Computed values

Within r²SCAN with HSE06 band edges, Er on ZnS(110) (remark: this method failed a lab check: a barrier's change between two contacts on one III–V crystal; this method failed a lab check: a barrier's change between two nitrides or other such compounds on Si or Ge; 4f levels left out) is found to have an n-type Schottky barrier of 0.614 eV and a p-type Schottky barrier of 2.74 eV.

tetragonal Ba₂Nb₅O₉(001) on top of tetragonal Ni₃P(110) was studied in r²SCAN+rVV10, where its interface separation energy equals 1.56 J/m², its closest atomic contact across the interface equals 2.03 Å and its ΔΦ (Ba₂Nb₅O₉ relative to Ni₃P) equals -1.61 eV.

cubic TiW(100) [bcc (100)] on top of cubic TiC(100) was studied in r²SCAN+rVV10, where its interface separation energy equals 4.89 J/m², its closest atomic contact across the interface equals 2.02 Å and its ΔΦ (TiW relative to TiC) equals -0.523 eV.

Within r²SCAN+rVV10, monoclinic ZrO₂(110) on top of monoclinic Zn₂V₂O₇(110) is found to have an interface separation energy of 1.47 J/m², a closest atomic contact across the interface of 1.91 Å and a dipole potential step across the interface of -0.947 eV.